Simulation summary

Compound; System; Functional; Remark; Stable charge with the Fermi level at the VBM of β-Ga2O3 [e]; Stable charge with the Fermi level at the CBM of β-Ga2O3 [e]
O vacancy with added 2 H near the interface of amorphous Al2O3 on β-Ga2O3(-201); at a depth of 1.1 Å in amorphous Al2O3 from interface 1; HSE06; "one site in one model; shallow levels aren't counted; the passivant doesn't stay bonded at the defect; a nearby site is lower; a lower state of another sort isn't counted; includes a wider rearrangement of the stack; its depth differs with its charge"; 4; 2